First-principles data

PdSe2 monolayer/Pt(110) by r2SCAN+rVV10 -> unrelaxed work of separation 1.904 J/m², spacing 2.024 Å, work function of the contact 5.371 eV, change of vacuum level on adding the sheet -0.478 eV
MoSe2 monolayer/VSe2 by r2SCAN+rVV10 -> unrelaxed work of separation 0.358 J/m², spacing 3.227 Å, work function of the contact 5.223 eV, change of vacuum level on adding the sheet -0.187 eV